Simulation summary

crystal, symmetry, theory, calculated energy band gap [eV]
Sn2NbAsP6O24, R3, r²SCANh, 4.48
Cu2 S3 Si1 Te1 Zn1, "Cm, #8", HSE06, 1.88
N3 Na3 Tc1, "P2₁/c, #14", an optimally tuned hybrid with spin-orbit coupling, 3.10
K16Na16(TeSO2)(TeO3)15, P1, HSE06, 4.47
Mo4 Na6 O21 U2, "P1̄, #2", HSE06, 4.09
S1 Sr2 Te1, "R3̄m, #166", HSE06, 2.41
N3 Sr1 W1, "C2/c, #15", G0W0 with spin-orbit coupling, 2.42
Si24 Sr1 Ta11, "C2, #5", r2SCAN, 0.00
Ru3 Ta5, "Cmmm, #65", r2SCAN, 0.00
melilite-type Ba₂MgGe₂O₇, -, HSE06, 5.53
Ag1 In1 Mg1 Se3, "I4̄2d, #122", HSE06, 1.73
Ca1 Cd2 Te3, "Cc, #9", r²SCAN+rVV10, 1.90